Computed values

a mean-field microkinetic model on r²SCAN+rVV10//rev-vdW-DF2 (worse than guessing on published processes) predicts that thermal ALD of NiSi on Ni/Si-terminated NiSi(111) from Ni(dmap)2, then SiCl4, then H2 (doses: 10 Pa for 2 s then 100 Pa for 10 s then 100 Pa for 10 s, with 5 s purges, dmap: 1-dimethylamino-2-propoxide) (remark: this model missed its lab check; the precursor already loosens a ligand as it lands; the model has no sink for the precursor's carbon, so any that stays limits growth; saturation is unsure, as dense layers rebuild the surface; self-limited growth, off the film's composition; not yet steady) has a net growth per cycle (GPC) of Ni at 400 °C of 0.45 atoms/nm² and a net growth per cycle (GPC) of Si at 400 °C of 0.00 atoms/nm².

a mean-field microkinetic model on RPBE//rev-vdW-DF2 (worse than guessing on published processes) predicts that thermal ALD of NiSi2 on Si-terminated NiSi2(111) from NiCp(NO), then SiHCl3, then H2 (doses: 10 Pa for 2 s then 100 Pa for 10 s then 100 Pa for 10 s, with 5 s purges) (remark: this model missed its lab check; growth from the precursor alone may be false; the model has no sink for the precursor's carbon, so any that stays limits growth; some by-products' volatility is assumed; saturation is unsure, as dense layers rebuild the surface; no growth of NiSi2, with solid SiO2 favoured; that may be false, as this functional puts deposition too far uphill; not yet steady) has a net growth per cycle (GPC) of Ni at 400 °C of 0.00 atoms/nm² and a net growth per cycle (GPC) of Si at 400 °C of 0.00 atoms/nm².